Relaxed structures from a DFT study of the reaction AlCl3* → AlCl2* + Cl* on Al/Rh-terminated RhAl(110) precovered with 11.9 F per nm²

They can include metastable forms and reference structures, such as a clean host or a free molecule. Learned potentials proposed many of the starting structures, and made any amorphous part.

A slab (Al32F12Rh32), relaxed in rev-vdW-DF2 with the first 32 atoms held:
76
Lattice="10.3569 0 0 -3.4523 9.7646 0 0 0 25" pbc="T T F"
Rh 0.863 1.221 6
Al 3.452 1.221 6
Rh 6.042 1.221 6
Al 8.631 1.221 6
Al 0 3.662 6
Rh 2.589 3.662 6
Al 5.178 3.662 6
Rh 7.768 3.662 6
Rh -0.863 6.103 6
Al 1.726 6.103 6
Rh 4.315 6.103 6
Al 6.905 6.103 6
Al -1.726 8.544 6
Rh 0.863 8.544 6
Al 3.452 8.544 6
Rh 6.042 8.544 6
Al 0 0 8.114
Rh 2.589 0 8.114
Al 5.178 0 8.114
Rh 7.768 0 8.114
Rh -0.863 2.441 8.114
Al 1.726 2.441 8.114
Rh 4.315 2.441 8.114
Al 6.905 2.441 8.114
Al -1.726 4.882 8.114
Rh 0.863 4.882 8.114
Al 3.452 4.882 8.114
Rh 6.042 4.882 8.114
Rh -2.589 7.324 8.114
Al 0 7.324 8.114
Rh 2.589 7.324 8.114
Al 5.179 7.324 8.114
Rh 2.585 3.666 10.143
Rh 4.331 6.091 10.148
Rh 6.068 8.541 10.143
Rh 0.837 1.232 10.175
Al 3.432 1.238 10.19
Rh 6.067 1.184 10.227
Al 8.625 1.223 10.221
Al -0.006 3.654 10.243
Al 5.161 3.661 10.232
Rh 7.743 3.677 10.175
Rh 0.876 8.52 10.223
Al 3.457 8.525 10.216
Al -1.703 8.571 10.231
Rh -0.875 6.124 10.26
Al 1.731 6.059 10.257
Al 6.918 6.104 10.257
Rh 2.67 0.069 12.148
Rh 4.401 2.348 12.136
Rh 9.249 2.517 12.177
Rh 6.049 4.816 12.194
Rh 0.747 4.883 12.205
Rh 2.768 7.194 12.151
Rh 7.666 7.525 12.224
Rh 4.537 9.606 12.177
Al 5.24 7.221 12.324
Al 0.112 0.239 12.493
Al 0.099 7.344 12.529
Al 1.797 9.685 12.463
Al 8.551 4.945 12.594
Al 6.822 2.378 12.858
F 1.928 3.485 13.507
F 6.407 0.623 13.738
F 1.326 8.33 13.693
F -1.067 7.27 13.831
F 0.367 1.384 13.939
F 2.758 0.772 14.333
F 8.479 4.782 14.282
F 5.087 5.193 14.381
Al 1.946 2.241 14.725
F 6.442 2.887 14.662
F 3.744 2.939 15.167
Al 5.196 3.857 15.431
F 1.272 2.561 16.194
F 5.484 4.142 17.019
